| Crystal | Case | Functional | Remark | VB edge position at Γ relative to E_vac on the upper side [eV] | VBM weight on layer 1 from the bottom [%] | VBM weight on layer 2 from the bottom [%] | VBM weight on layer 3 from the bottom [%] | VBM weight on layer 4 from the bottom [%] | VBM weight on layer 5 from the bottom [%] |
|---|---|---|---|---|---|---|---|---|---|
| a 5-layer stack of WSe2 in AbA CaC BcB AbA BaB stacking | sites lettered from the bottom, anions in capitals | HSE06 on r2SCAN+rVV10 geometries | not checked against measurements | -5.179 | 15 | 43 | 31 | 10 | 1 |